{"compound": "Co3Ir", "space_group": "P3m1", "method": "GGA-PBEsol", "calculated band gap [eV]": 0.00}
{"compound": "MgZnGa", "space_group": "P63/mmc", "method": "r2SCAN+SOC", "formation energy [eV/atom]": -0.11}
{"compound": "In2AlN3", "space_group": "I4/mmm", "method": "HISS+SOC", "calculated smallest direct gap [eV]": 3.527}
{"compound": "Cd2Hg4S3Se3", "space_group": "Cm", "method": "GGA-PBEsol", "formation energy [eV/atom]": -0.31}
{"compound": "Sc2Bi2TeSe", "space_group": "P4mm", "method": "DFT-LDA", "density of states within about 0.2 eV of the Fermi level [states/eV per atom]": 0.165}
{"compound": "LiCa2AgCl6", "space_group": "R3", "system": "+2% biaxial strain in the (0001) plane, other dimensions held", "method": "rSCAN", "mean electron effective mass [m_e]": 0.53}
{"compound": "Fe6PdPt3Ni4", "space_group": "P1", "method": "HSE", "density of states within about 0.4 eV of the Fermi level [states/eV per atom]": 0.358, "spin polarisation near the Fermi level [%]": -41.44, "largest spin moment on one atom [μB]": 3.390}
{"compound": "GeSiC", "space_group": "Ima2", "system": "at 4.5 GPa", "method": "r²SCAN", "volume [Å³/atom]": 13.1}
{"compound": "ZrPoTe", "space_group": "P63mc", "method": "r2SCAN+D3(BJ)", "formation energy [eV/atom]": -0.91}
{"compound": "HfZrI4Cl2", "space_group": "C2", "system": "+1% biaxial strain in the (001) plane", "method": "rev-vdW-DF2", "reflectance at 589 nm [%]": 14.46, "refractive index at 589 nm": 2.224, "extinction coefficient at 589 nm": 0.070, "refractive index at 193 nm": 2.227, "extinction coefficient at 193 nm": 1.208}
{"compound": "Cd2HgS3", "space_group": "Imm2", "method": "GGA-PBEsol", "formation energy [eV/atom]": -0.47}
{"compound": "W4Ru2CoCu", "space_group": "Amm2", "method": "PET-OMat-S (machine-learned potential)", "formation energy [eV/atom]": 0.14}
{"compound": "ZnAl2SnN4", "space_group": "Pm", "system": "+2% biaxial strain in the (001) plane", "method": "r²SCAN", "lattice constant a [Å]": 5.389, "lattice constant b [Å]": 3.301, "lattice constant c [Å]": 5.503, "density [g/cm³]": 4.988, "mean distance to the nearest neighbour [Å]": 1.934, "shortest distance from Al to its first shell of neighbours [Å]": 1.883}
{"compound": "Cu2Ga3Sn", "space_group": "Cmmm", "method": "GGA-PBEsol", "remark": "without LO-TO splitting", "highest zone-center phonon frequency [cm-1]": 173}
{"compound": "CsKAl2Pb2", "space_group": "P4mm", "method": "PET-MAD-S 1.6 (machine-learned potential)", "lowest optical phonon at the zone centre (negative if imaginary) [cm⁻¹]": 24.05}
{"compound": "Tl2HCl", "space_group": "P4/mmm", "method": "RPA@r2SCAN", "remark": "doubtful: it includes the strain energy of another functional's geometry", "formation energy [eV/atom]": -0.23}
{"compound": "TiV3Mn8", "space_group": "P-4m2", "method": "r²SCAN", "calculated band gap [eV]": 0.00}
{"compound": "PbAs", "space_group": "C2/m", "system": "-3% uniaxial strain along [001]", "method": "revTPSS", "calculated band gap [eV]": 0.00}
{"compound": "Re2GaC", "space_group": "P63/mmc", "system": "at 5 GPa", "method": "r²SCAN", "lattice constant a [Å]": 2.847, "lattice constant c [Å]": 13.97, "density [g/cm³]": 15.38, "mean distance to the nearest neighbour [Å]": 2.275, "shortest distance from Ga to its first shell of neighbours [Å]": 2.688, "longest distance from Ga to its first shell of neighbours [Å]": 2.847}
{"compound": "HgI", "space_group": "I4/mmm", "system": "at 1 GPa", "method": "HSE06+D3", "change in volume [%]": -7.274}
{"compound": "AgI3", "space_group": "R-3m", "system": "at 6 GPa", "method": "PET-OMAD-S+D3(BJ) (machine-learned potential)", "volume [Å³/atom]": 29.5}
{"compound": "Ba3SrMg2Si4O14", "space_group": "Cm", "system": "+2% uniaxial strain along [010]", "method": "r²SCAN", "volume [Å³/atom]": 15.0}
{"compound": "CrCoTe", "space_group": "Cmcm", "system": "at 4 GPa", "method": "PBEsol+DMFT", "largest lasting moment of a d shell in the paramagnet [μB]": 0.272, "largest instantaneous moment of a d shell [μB]": 2.047, "mass enhancement of the quasiparticles": 1.388}
{"compound": "BeCu2ZrS4", "space_group": "I-42m", "method": "GGA-PBEsol", "mean electron effective mass [m_e]": 1.04}
{"compound": "Sr2Y2O5", "space_group": "P4/mmm", "method": "GGA-PBEsol", "remark": "doubtful: the cell is unstable against strain in DFT", "elastic constant C11 [GPa]": 137.5, "elastic constant C12 [GPa]": 149.7, "elastic constant C13 [GPa]": 63.19, "elastic constant C33 [GPa]": 125.4, "elastic constant C44 [GPa]": 26.60}
{"compound": "K2PdS2", "space_group": "Cmc21", "method": "GGA-PBEsol", "volume [Å³/atom]": 24.3}
{"compound": "C11H15AuCl2N2O2", "space_group": "P1", "method": "GGA-PBEsol", "remark": "doubtful: it includes the strain energy of another functional's geometry", "formation energy [eV/atom]": -0.25}
{"compound": "Ti2Mo2AgCu3", "space_group": "P4mm", "method": "DFT-LDA", "remark": "doubtful: it includes the strain energy of another functional's geometry", "formation energy [eV/atom]": 0.13}
{"compound": "rhodochrosite (manganese carbonate)", "space_group": "R-3c", "system": "-1% uniaxial strain along [0001]", "method": "GGA-PBEsol", "remark": "doubtful", "hole mass (harmonic mean over directions) [m_e]": 3.102}
{"compound": "ZrMn2Zn3", "space_group": "P4/mmm", "system": "-3% biaxial strain in the (001) plane", "method": "r²SCAN", "net magnetic moment [μB/atom]": 0.00}
{"compound": "Al2SnSe", "space_group": "I-42d", "method": "r²SCAN", "formation energy [eV/atom]": -0.30}
{"compound": "BSF", "space_group": "Amm2", "method": "r2SCAN+D4", "calculated smallest direct gap [eV]": 3.428}